beta-lithium phosphate (+1.5% biaxial strain in the (100) plane) was studied in DFT (PBE), where its strain energy per atom equals 1.462 meV/atom and its mean in-plane stress (negative in compression) equals 1.957 GPa.
monoclinic SnSi$_{5}$Ge$_{6}$ in Cm, no. 8 (+1% uniaxial strain along [010], other dimensions held) was studied in MACE-MPA-0 (machine-learned potential), where its strain energy per atom equals 0.832 meV/atom and its longitudinal stress in uniaxial tension (+) or compression (−) equals 1.161 GPa.